reaction MoH2Cp2* → MoHCp2* + H* on Si-terminated tetragonal MoSi2(112) precovered with 6.1 Cl per nm², A = 1.65 nm² / harmonic transition-state theory on optB88-vdW//rev-vdW-DF2 (remark: the same calculation in rev-vdW-DF2 missed its lab check on clean surfaces' barriers; the surface itself rearranges; the layer rearranges into a higher form than its reference, and a lower one may exist; the search may have missed a lower arrangement of the layer; may include a further rebuilding of the surface; getting through the layer probably has a higher barrier; may be too fast, as any rise to the separated fragments isn't counted) / log10 of the reaction probability per collision from the gas (300 °C, if the layer doesn't block it): -0.6